Simulation summary

formula & symmetry & case & method & result \\
\hline
hexagonal copper fluoride (CuF3) & #182 & (10-10) biaxial strain, ε = -3% & BLYP+D3(BJ) & volume 11 Å³ per atom \\
rhombohedral ordered Hg0.4Zn0.6S0.4Te0.6 & #160 & - & r2SCAN & lattice constant a 4.259 Å; lattice constant c 52.35 Å; density 6.325 g/cm³; mean distance to the nearest neighbour 2.506 Å; shortest distance from Te to its first shell of neighbours 2.626 Å; longest distance from Te to its first shell of neighbours 2.806 Å \\